Computed values

With PBEsol (partly with r2SCAN force constants) + T-matrix, we obtain for Y on Si's site in 4H-SiC (P63mc) (4H polytype, quasi-cubic (k) Si site, charge -1) (remark: not checked against measurements; the defect's scattering is probably a little low; a charged defect's resonance can depend on the cell's size; from a small supercell, whose images affect the defect strongly) a lowest resonant phonon-scattering frequency (sharp or broad, from the scattering phase shifts) of 3.7 THz.